the MnRhCoGa (110) surface [F4̄3m] (6.2 Å film) was studied in HSE06, where its net magnetization equals 1.50 μ_B/atom.